Calculated properties

CClN in I4mm by RPA@r²SCAN => formation energy per atom 0.4 eV atom⁻¹
cubic calcium titanate by HSE06 => theoretical bandgap energy 3.4 eV [measured: CaTiO3 (orthorhombic, Pnma): band gap 3.6 eV]
Li$_{2}$ZnSiS$_{2}$Te$_{2}$ in C2 by PET-MAD-S 1.6 (machine-learned potential) => isotropic shear modulus μ (Hill approximation) 20.31 GPa, Young's modulus (Voigt–Reuss–Hill average) 51.96 GPa, ν$_{VRH}$ 0.279, speed of sound (longitudinal, polycrystalline) 4.183 km s⁻¹, isotropic aggregate V$_{S}$ 2.315 km s⁻¹, Θ$_{D}$ (elastic) 268.6 K
TiRhCoPb in R3m, on the lattice of TiRhCoSn by PBEsol+DMFT => theoretical bandgap energy 0.0 eV
Ta$_{4}$Cr$_{2}$C$_{3}$ in P3m1 by PET-OMat-S (machine-learned potential) => min. optical phonon freq. at Γ (imag. as negative) 42.64 cm^-1
WIr2Co in I4/mmm by r2SCAN => crystal density 18.76 g/cm^3, avg. NN distance r$_{NN}$ 2.685 Å, cell length a 3.854 Å, c lattice constant 7.477 Å, shortest distance between tungsten and a neighbouring atom 2.685 Å
Sc$_{2}$PtAl$_{4}$Pb$_{2}$ in I4/mmm by WC => DOS near E$_{F}$ (about ±0.2 eV) 0.400 states/eV per atom
ordered Ta$_{0.5}$Nb$_{0.5}$Te$_{2}$ in R3m by r2SCAN (remark: doubtful: it includes the strain energy of another functional's geometry) => formation energy per atom -0.4 eV atom⁻¹
SrCuSeF in P4/nmm by PBEsol => formation energy per atom -2.1 eV atom⁻¹
Ti$_{6}$NbAl$_{5}$ in Cmmm, +2.4% isotropic strain within the (010) plane by HSE06 => volume 17 Å^3/atom
B$_{2}$SbAs in Cm, [100] axis strained uniaxially by +1% by GW (G0W0@r²SCAN) => theoretical bandgap energy 1.3 eV
Zr$_{6}$Si$_{2}$BC in C2/m by PBEsol => formation energy per atom -0.8 eV atom⁻¹
Gd$_{2}$Pd$_{6}$In in P-3m1 by HSE06 => incompressibility 109 GPa
PuGa$_{2}$ in P6/mmm by rMS-RPBEl => volume 20 Å^3/atom
Fe6C3N2 in R-3m, at 6 GPa by r²SCAN+rVV10 => theoretical bandgap energy 0.0 eV
C$_{6}$H$_{8}$N$_{2}$O$_{2}$ in P2$_{1}$/c by r²SCAN+rVV10 => hole effective mass (harmonic mean over directions) 2.641 m_0